Simulation summary

Q: What does r2SCAN+rVV10 give for MoSrO₄ (001) in P2₁/c (7.0 Å slab)?
A: The ionization potential is 7.56 eV.

Q: What does LDA give for InSb₂Se (010) in P1̄ (7.0 Å slab)?
A: The ionization potential is 4.82 eV.